Calculations on hexagonal Zn₃Pt₂Nd (space group P6/mmm, No. 191) with PBEsol+SOC (remark: doubtful) yield a density of states within about 0.2 eV of the Fermi energy of 1.277 states/eV per atom. Calculations on monoclinic Zn₂PbTl₂S₄ (space group C2/m, No. 12) with r2SCAN yield a cell volume per atom of 25.2 A^3/atom. Calculations on GdC2 (space group C2/c) with r2SCAN yield a longitudinal wave velocity of the polycrystalline aggregate of 4.833 km/s, a vt (polycrystal) of 2.602 km/s and a Debye temperature (elastic) of 353.6 K. Calculations on orthorhombic CoFeB₂ (space group Amm2, No. 38) (+2% equibiaxial strain in (100)) with PBEsol yield a density of states within about 0.2 eV of the Fermi energy of 0.649 states/eV per atom, an avg. Fermi velocity vF of 2.113 10⁵ m/s, a spin polarisation in the vicinity of the Fermi level of -30.94 % and a mean in-plane stress (negative in compression) of 7.762 GPa. With SevenNet-l3i5 (machine-learned potential), we obtain for rhombohedral Cd₂STe (space group R3m, No. 160) an E_form of -0.51 eV atom⁻¹. Calculations on triclinic C₂H₆N₁₀O₂ (space group P-1, No. 2) (under 4.5 GPa pressure) with HSE06+D3 yield a longest C bond length in the first coordination shell of 1.421 Å and a volumetric change of -14.45 %. With PBEsol, we obtain for tetragonal Co₄MoTi₅ (space group P4/mmm, No. 123) a cell volume per atom of 13.1 A^3/atom. Calculations on Rb2TeBr2Cl2I2 (space group C2/m) (-3% uniaxial strain along [010]) with GLLB-SC (remark: doubtful) yield an electron effective mass m* of 0.64 m_e. With B3PW91, we obtain for orthorhombic Ca₄TeSF₄ (space group Cmmm, No. 65) (uniaxial [010] strain of +2.4%) a photon energy at which the absorption coefficient reaches 10 μm⁻¹ of 4.380 eV, a reflectance R at λ = 589 nm of 11.78 %, a real refractive index (589 nm) of 2.045, a k at 589 nm of 0.000, a real refractive index (193 nm) of 2.864 and a k at 193 nm of 1.570. Calculations on rhombohedral GaZnAu₂Y₄ (space group R-3m, No. 166) with HSEsol yield a calculated Eg of 0.00 eV. Calculations on orthorhombic In₂SnGeP₄ (space group Fmm2, No. 42) (+3% equibiaxial strain in (001)) with PET-OMAD-S (machine-learned potential) yield a cell volume per atom of 23.6 A^3/atom. With MS-B86bl, we obtain for tetragonal Pd₅MnAl₄ (space group P4/mmm, No. 123) (remark: not the ground state; doubtful: it includes the strain energy of another functional's geometry) an E_form of -0.87 eV atom⁻¹. Calculations on tetragonal Fe₃B (space group I-42m, No. 121) with SOGGA yield a density of states within about 0.4 eV of the Fermi energy of 0.899 states/eV per atom, a spin polarisation in the vicinity of the Fermi level of 1.06 % and a largest atomic spin magnetic moment of 1.849 μB. With r2SCAN, we obtain for Ag4Pt4Bi (space group I4/mmm) an E_form of 0.03 eV atom⁻¹. Calculations on δ-Ni₃Ta (uniaxial [100] strain of +1%) with SevenNet-l3i5 (machine-learned potential) yield a strain-induced change in total energy of 0.696 meV/atom and an axial stress under uniaxial loading (tensile positive) of 1.845 GPa. Calculations on tetragonal Nb₂TaSi₂ (space group P4/mbm, No. 127) ((110)-plane biaxial strain: +1.6%, cell clamped out of plane) with TM yield a density of states within about 0.2 eV of the Fermi energy of 0.619 states/eV per atom.